the Ag8Zn2Ga(001) surface in C2/m (12.2 Å thick) was studied in HSEsol (remark: doubtful: it includes the strain energy of another functional's geometry), where its surface energy σ equals 1.2 J m⁻².